Simulation summary

| crystal | system | functional | mixing enthalpy ΔH_mix with respect to In3GaSe4 and In3GaTe4 in the same 2D structure [meV/atom] |
|---|---|---|---|
| GaIn3Te3Se | two-dimensional (2D) nanosheet | SevenNet-l3i5+D3(BJ) (machine-learned potential) | 12.71 |